DFT results

DFT-HSE06 gives As-site Pd in Cu3AsS4 in P-43m, No. 215 (1 in 4) a substitutional energy of 1.55 eV.

DFT (LDA) predicts that a sheet of PdV2Te6 in C2/m (2 layers) has a density of states within about 0.2 eV of the Fermi energy of 0.739 states/eV per atom, a spin polarization around the Fermi energy of 13.25 % and a maximum site-projected spin moment of 1.145 μB.

N12 predicts that Rh-site Pd in Sr-Rh-Au-Ga compound SrRhAuGa2 in Cmme, No. 67 (1 in 6) (remark: doubtful: it includes the strain energy of another functional's geometry) has a substitutional energy of -0.04 eV.

DFT-HSE06 gives InCrO3 (indium chromium oxide) in R-3, No. 148 a computed energy gap of 3.51 eV.

r2SCAN+rVV10 gives a neutral Nb vacancy in NbSi2 in P3112 (27-atom cell) a density of states within about 0.4 eV of the Fermi energy of 0.307 states/eV per atom.

rVV10 predicts that Zr3VTe8 in R-3m has a bulk modulus B0 of 28 GPa.

OFR2 predicts that neutral interstitial B in Ca2Pt3AuGe4 (calcium platinum gold germanide) in P-4m2, No. 115 (30-atom cell, from the pure elements) (remark: doubtful: it includes the strain energy of another functional's geometry) has an energy of formation of 1.99 eV.

DFT-r2SCAN gives Zn-site Ga (next to 1 Ni and 2 Zn) in La-Ni-Zn compound La2NiZn3 in Pmm2, No. 25 (1 in 12) a cell length a of 3.873 Å, a unit-cell edge length b of 4.443 Å, a c of 7.649 Å, an average bond length at the dopant site (3 nearest neighbors) of 2.544 Å and a per-atom volume change ΔV/V0 of 0.321 %.

DFT-r2SCAN gives the (100) surface of AgSnBi in I4mm (8.4 Å film) a work function of 4.17 eV.

DFT-r2SCAN predicts that the (10-10) surface of LuPtSn in P-62m (6.4 Å film) has a density of states within about 0.2 eV of the Fermi energy of 0.634 states/eV per atom.

DFT-HSE06 predicts that Se substituting for Cl in NaO2Cl in C2/c (1 in 6) has a substitutional energy of -1.78 eV.

WC predicts that the Ru-Cu-Al compound Ru3CuAl2 in P-3m1, No. 164 (remark: doubtful: it includes the strain energy of another functional's geometry) has a formation enthalpy of -0.24 eV/atom.

r2SCAN+D4 predicts that the (100) facet of NaBeP (sodium beryllium phosphide) in P4/nmm, No. 129 (9.4 Å film) has a γ_surf of 0.69 J m⁻².

MACE-MPA-0 (machine-learned potential) predicts that YIrGe (yttrium iridium germanide) in Pnma, No. 62 has a formation enthalpy of -0.95 eV/atom.

DFT-HSE06 predicts that Cu-site Li (site 2 of 3) in Y-Co-Cu compound Y6CoCu5 in C2/m, No. 12 (1 in 10) has a density of states within about 0.4 eV of the Fermi energy of 0.560 states/eV per atom.

rev-vdW-DF2 predicts that the (110) surface of Ti2TaMn in P4/mmm (8.4 Å film) (remark: doubtful: it includes the strain energy of another functional's geometry) has a γ_surf of 2.39 J m⁻².